{"formula": "ScTiMn₄", "sg": "F-43m, no. 216", "case": "-3% biaxial strain in the (111) plane", "xc": "PET-OMat-S (machine-learned potential)", "atomic volume [Å³/atom]": 13.0}